We ran RPBE on r²SCAN geometries on the recoil ejection of Cl from the surface of p(2×2)-reconstructed Ge(100) slab (initially adsorbate-free, tilted dimers) with Cl added at a surface density of 12.5 nm⁻² (PKA: outermost Cl with 1 Cl–Ge bond to the surface, direction: outward normal, cell: 1.28 nm², temperature: 0 K) (remark: the same calculation in r2SCAN missed its lab check on differences between elements' cohesive energies) and found that its frozen-atom removal energy (to take neutral Cl far away with every atom frozen) is 3.24 eV.
We ran HSE06 hybrid DFT on As at the Al position in AlN (N↑ − N↓ equivalent to 0 μB at q = 0 and 1 μB at q = -1) (remark: one charge is never the lowest (negative U); such values missed their lab check) and found that its emission width at 0 K (hole capture at charge -1) is 0.54 eV.
We ran optB88-vdW//rev-vdW-DF2 on the reaction Ni(tmeda)(CH3)Cl* + H* → Ni(tmeda)Cl* + CH4* on Al-terminated NiAl(100) (tmeda: tetramethylethylenediamine) (remark: the same calculation in rev-vdW-DF2 missed its lab check; a bond is so stretched that an adsorbate may be little more than its pieces) and found that its activation barrier from the separately adsorbed reactants is 1.21 eV.
We ran HSE06 hybrid DFT on Be on Ga's site next to Ca on Ga's site in wurtzite GaN in P63mc (net spin 1 μB at charge +1 and 0 μB at charge 0) (remark: from an extrapolated curve; such barriers missed their lab check, and real ones can be far lower) and found that its Marcus capture barrier (electron capture at charge +1) is 0.79 eV and its Marcus capture barrier (hole capture at charge 0) is 0.08 eV.
When the band of the antisymmetric Mo-O stretch of O bonded to Hf and Mo (the higher in wavenumber of 2 such; 2 modes per cell) at the reacting site after the step O-H* + O-MoO2Cl* → (O)2MoO2* + HCl (earlier: MoO2Cl2 binds at O-H and loses Cl as HCl) on hydroxyl-terminated monoclinic HfO2(-111) with 2.3 terminal and 2.3 bridged OH per nm² (simulation cell of 1.3 nm²) is calculated with rev-vdW-DF2 (remark: not checked against measurements; other bonds also changed, which the equation doesn't show; the product may have lower forms), the infrared intensity (per cell, field normal to the surface) is 4.4 km/mol.
When Si at the Zr position neighboring Cl at the O position in baddeleyite (ZrO2) (lowest formation energy configuration for each q) is calculated with HSE06 hybrid DFT (remark: not checked against measurements), the transition level above valence band (+1/-1) is 4.93 eV, the pressure coefficient of the transition level's height above the valence band (+1/-1) is 2 meV/GPa and the pressure coefficient of the transition level's depth below the conduction band (+1/-1) is -6 meV/GPa.
When one F atom replacing one O atom in amorphous Ga-Zn oxide (Ga:Zn atomic ratio 1:1) is calculated with HISS (remark: a learned potential made the glass; not checked against measurements; some of its traps are shallow in r2SCAN, and may ionise in a larger cell), the standard deviation over sites of the transition level (+1/-1) is 0.25 eV.
We ran harmonic transition-state theory on rev-vdW-DF2 on the formation of HfBr3* and HBr* from HfBr4* and H* on the silicon-terminated HfSi(210) surface (indexed with b < c < a) (remark: this method missed its lab check on barriers; the saddle is only one stage's, and another may be higher; DFT didn't follow the whole path) and found that its log10 of the forward rate constant in s⁻¹ (200 °C, per site at unit coverages) is -7.4, its log10 of the forward rate constant in s⁻¹ (300 °C, per site at unit coverages) is -3.7, its log10 of the forward rate constant in s⁻¹ (400 °C, per site at unit coverages) is -1.1 and its log10 of the backward rate constant in s⁻¹ (300 °C, per site at unit coverages) is 7.6.
We ran rev-vdW-DF2 on the band of the O-H stretch of hydrogen-bonded OH bonded to Si (one mode per cell) at the reacting site after the step O-H* + (O)2Hf(NEtMe)2* → (O)3Hf(NEtMe)* + HNEtMe (earlier: Hf(NEtMe)4 binds at O-H and loses NEtMe as HNEtMe, then the grafted group loses NEtMe as HNEtMe to another O-H) on amorphous SiO2 surface model (OH coverage = 4.1 nm⁻²) (simulation cell of 1.5 nm²) (remark: such values missed their lab check in r2SCAN+rVV10; one small patch, and a learned potential made the glass; the product may have lower forms) and found that its harmonic wavenumber is 3409 cm-1.
When interstitial H near the interface of HfO2/SiO2 on Si0.75Ge0.25(001) strained to Si (1.3 Å into the amorphous SiO2 from interface 1, the upper (001) face of Si0.75Ge0.25 against SiO2, bonded to 1 Si at charge +1, bonded to 1 Si at charge -1, Fermi level at the VBM of Si0.75Ge0.25, against H2 molecules) is calculated with HSE06 hybrid DFT (remark: one site in one model; its rebonding leaves an atom further out short of a bond; not checked against measurements), the formation energy (charge 0) is 1.21 eV.
We ran rev-vdW-DF2 on SiH4 adsorbed on Si-terminated PtSi(011) (axes b < a < c) precovered with 4.4 PF3 per nm² (A = 1.58 nm²) (remark: the layer rearranges into a lower form than its reference; the search may have missed a lower arrangement of the layer) and found that its net Bader charge on the adsorbate is 0.03 e, its work function change on adsorption is 0.00 eV and its highest harmonic wavenumber of the adsorbate is 2197 cm-1.
We ran RPBE on r²SCAN geometries on K migration by the vacancy mechanism in Ti2CN in I41/amd (an ordered alloy, on Ti's site, paired with a vacancy of Ti) (remark: the same calculation in r2SCAN missed its lab check) and found that its activation energy of diffusion at a fixed vacancy concentration is 3.74 eV.
When a Ga vacancy neighboring S at the P position in GaP (charge -1, spin 1/2, about Cs symmetry, nucleus: Ga with 4 P at 2.33 to 2.38 Å, 2.33 Å from the atom with the most spin, mean of 2 alike) is calculated with r²SCAN on HSE06 geometries (remark: the isotropic part lacks core polarization; in a test radical the isotropic part was over 25% off the all-electron value), the isotropic ⁶⁹Ga hyperfine coupling a is -36.0 MHz and the axial ⁶⁹Ga hyperfine coupling b (A∥ = a + 2b) is 1.12 MHz.
When a surface O atom (bonded to H and 3 Y; 0.5 Å below the adsorbate-free surface's top heavy atom) beside reacted EtSH (split into C2H5S (on Y) and H (on O)) on bixbyite Y2O3(111) fluorinated to 3.1 bridge-bonded F atoms nm⁻² (surface concentration Γ = 0.52 nm⁻²) is calculated with HSE06 ΔSCF on r²SCAN+rVV10 geometries (remark: its lab check passed, but had no case like this; other products may be lower), the core-level O 1s binding energy (from the vacuum level of the adsorbate-free surface, calibrated to one measured line) is 536.75 eV and the core-level O 1s binding-energy shift (relative to the substrate's own line) is 2.84 eV.
We ran ωB97M-V/SMD//B3LYP-D4 on the third intermediate in the aqueous cleavage of the Si-N bond of SiF2-NH in the ring SiF2NH(SiH2NH)3 (a cluster model of silicon nitride) by water (3 further explicit waters, in pure water, associative path; at this point: adduct) and found that its Si-N Wiberg bond order (bond to the leaving group) is 0.53, its intrinsic atomic orbital charge on the central Si is 1.89 e, its intrinsic atomic orbital charge on the leaving N is -0.97 e and its Si-O Wiberg bond order (new bond) is 0.75.
When F occupying the oxygen site in a-InGaZnO4 cooled from the melt at 3 K/ps (site average) is calculated with HISS + transition-state theory with r²SCAN prefactors (remark: a learned potential made the glass; not checked against measurements; a lower hop is often missed; one hop doesn't show how mobile it is), the log10 of the lowest-barrier hop's rate per second (charge +1, F moves to another place, at 100 °C) is -9.7, the log10 of the lowest-barrier hop's rate per second (charge +1, F moves to another place, at 250 °C) is -3.1 and the log10 of the lowest-barrier hop's rate per second (charge +1, F moves to another place, at 400 °C) is 0.6.
We ran DFT (PBEsol) on an isolated [100] wire in vacuum, 2.11 nm in diameter, of CoAl in Pm-3m, cubic (88-atom Al44Co44 repeat unit) (remark: another spin state competes) and found that its largest atomic magnetic moment is 1.41 μB, its lowest atomic magnetic moment (negative if opposed to the largest) is -0.04 μB and its net sum of the atomic magnetic moments (per 88-atom cell) is 9.74 μB.
We ran r²SCAN+rVV10 on non-polar orthorhombic (Pbcn) HfO2 with Se on 3.12% of the anion sites (Hf32O62Se2 supercell, zero stress) (remark: not checked against measurements) and found that its energy relative to the polar Pca21 phase is 15.7 meV per formula unit.
We ran r2SCAN meta-GGA on wurtzite AlN co-doped with 12.5% Mg and 12.5% Hf on the cation sublattice, with the dopants restricted to every other basal plane (Al36Mg6Hf6N48 cell relaxed to zero stress, spatially uniform P reversal passing through the layered hexagonal configuration) (remark: not checked against measurements) and found that its switching barrier is 151.8 meV per formula unit, its energy of the reversed state relative to the start, with the dopants left in place is 0.0 meV per formula unit and its spontaneous polarization (half the charge switched along c) is 123.8 μC/cm².
We ran HISS on interstitial Si neighboring a substitutional As dopant in Si (M_tot = 1 μ_B at q = +2, M_tot = 0 μ_B at q = +1, metastable state at q = +1) (remark: one charge is never the lowest (negative U); it has rearranged away from the named sites; the pair isn't bound at some charges; from an extrapolated curve; such barriers missed their lab check, and real ones can be far lower) and found that its classical capture barrier from the configuration-coordinate curves (hole capture at charge +1) is 0.04 eV.
When a Ga atom (bonded to 5 O; 2.59 Å from the defect) at interstitial H (charge -1; as a hydroxyl; nearest metals Ga at 2.6 Å, In at 2.7 Å, In at 2.9 Å, In at 2.9 Å and Ga at 2.9 Å) in amorphous InGaO_x (In/Ga = 1/1) is calculated with r2SCAN meta-GGA (remark: such values missed their lab check; a learned potential made the glass; metals trap two of the electrons, and in HSE06 such forms are almost never as stable as charge +1), the quadrupole coupling C_Q of ⁷¹Ga is -9.7 MHz and the field-gradient asymmetry η is 0.17.
When Ge at the Si position neighboring a C-on-Si antisite in 4H-SiC (4H polytype, charge 0, on the Si site with 4 C at 1.89 to 1.90 Å and the Si site with 4 C at 1.88 to 1.89 Å, atom: Ge with 4 C at 1.94 to 2.00 Å, part of the defect) is calculated with HSE06 ΔSCF on r²SCAN geometries (remark: such values missed their lab check), the core-level Ge 2p binding-energy shift (relative to Ge on Si's site at charge 0) is -0.03 eV.
We ran HSE06 on r²SCAN geometries on an O atom (bonded to 2 In and 2 Zn; 2.96 Å from the defect) at an O vacancy with one H 3.3 Å away (charge -1; as H on metal; the missing O was bonded to 3 In and 1 Zn; the metals nearest to the vacant site are In at 1.8 Å, In at 1.9 Å, In at 2.0 Å, In at 3.4 Å and In at 3.5 Å) in amorphous InZnO_x (In/Zn = 2/1) (remark: such values missed their lab check; a learned potential made the glass; metals trap two of the electrons, and in HSE06 such forms are almost never as stable as charge +1; the sign means little, as η is near 1) and found that its quadrupole coupling C_Q of ¹⁷O is -2.92 MHz.
We ran rev-vdW-DF2 on the reaction TiCpCl3* → TiCpCl2* + Cl* on Si-terminated C54-TiSi2(111) precovered with 13.9 H per nm² (A = 1.36 nm²) (remark: the surface itself rearranges; may include a further rebuilding of the surface) and found that its Ti-Cl distance in the transition state (breaking bond) is 3.15 Å, its magnitude of the transition state's imaginary frequency (rigid slab) is 18 cm-1, its net Bader charge on the adsorbate in the transition state is -0.38 e and its zero-point correction to the forward barrier is -0.01 eV.
We ran r²SCAN+rVV10 with HSE06 band edges on Ni at the Sb position in rhombohedral Sb2Te3 in R-3m, rhombohedral (remark: an unsure finite-size correction; spin-orbit coupling matters here, and is left out; less sure for a partly filled d or f shell; a charge may not be stable; this method missed its lab check) and found that its transition level above valence band (-1/-3) is 0.42 eV and its transition level below conduction band (-1/-3) is 0.01 eV.
We ran rev-vdW-DF2 on the reaction TiCl4* → TiCl3* + Cl* on Al-terminated Al3Ti(110) precovered with 17.1 Al per nm² (1.4 nm² cell) (remark: this method missed its lab check on clean surfaces' barriers; DFT didn't follow the whole path) and found that its energy of the transition state relative to the gas-phase reactant is -0.49 eV and its energy of the transition state less that on the clean surface, both relative to the gas is 1.29 eV.
We ran rev-vdW-DF2//r²SCAN+rVV10 on the etch step (*N)2SiF2 + HF(g) + H2O(g) → (*N)SiF3 + *NH + H2O(g) (HF breaking the Si-N back bond, with H2O as the proton's relay; once the site has reacted with 1 HF) on (10-10)-oriented β-Si3N4 covered by NH2 and NH species at respective areal densities of 4.5 and 4.5 per nm² (in-plane cell area of 1.32 nm²) (remark: not checked against measurements) and found that its co-adsorption energy of both molecules before reaction (negative if bound) is -1.44 eV, its reaction energy (from the separated reactants to the separated products) is -0.95 eV, its reaction energy (from the separated reactants to the adsorbed products, before desorption) is -1.54 eV and its desorption energy of the gaseous product is 0.59 eV.
When Tc at the In position in bixbyite In2O3 in Ia-3, cubic (In site, CN = 6 (O), d_avg = 2.19 Å, M = 1 μB (q = +3), 2 μB (q = +2)) is calculated with HSE06 hybrid DFT, the transition level above valence band (+3/+2) is 0.81 eV and the transition level below conduction band (+3/+2) is 1.80 eV.
We ran r2SCAN meta-GGA on an O atom (bonded to 3 In and 1 Zn; 2.88 Å from the defect) at interstitial H (charge -1; as a hydroxyl; nearest metals In at 2.4 Å, Zn at 2.5 Å, In at 2.7 Å, In at 2.9 Å and In at 2.9 Å) in amorphous InZnO_x (In/Zn = 5/1) (remark: such values missed their lab check; a learned potential made the glass; it may ionize in a larger cell; metals trap two of the electrons, and in HSE06 such forms are almost never as stable as charge +1) and found that its quadrupole coupling C_Q of ¹⁷O is -2.84 MHz and its field-gradient asymmetry η is 0.57.
We ran harmonic transition-state theory on rev-vdW-DF2 on the dissociation of adsorbed HI into adsorbed H and I on Rh(111) with 9.9 preadsorbed CO per nm² (A = 1.01 nm²) (remark: this method missed its lab check on clean surfaces' barriers; any barrier to entering the layer is left out) and found that its log10 of the reaction probability per collision from the gas (300 °C, if the layer doesn't block it) is -2.9.
When BCl3 on the bare niobium (110) surface (coverage 0.81 per nm², reacted: split into BCl (on Nb) and 2 × Cl (on Nb), 2 B-Cl bonds opened) is calculated with vdW-DF2 (remark: the same calculation in r2SCAN+rVV10 missed its lab check; other products may be lower), the reactive adsorption energy from the gas (negative if exothermic) is -4.03 eV.
When a single Pd adatom at a close-packed step of Au(100) is calculated with transition-state theory on PBEsol with r²SCAN+rVV10's prefactor (remark: the same calculation in r2SCAN+rVV10 missed its lab check on barriers), the rate per path of descending the step by a hop (25 °C) is 8.6e-09 s⁻¹, the rate per path of descending the step by a hop (100 °C) is 0.00012 s⁻¹, the rate per path of descending the step by a hop (250 °C) is 6.0 s⁻¹ and the rate per path of descending the step by a hop (400 °C) is 2500 s⁻¹.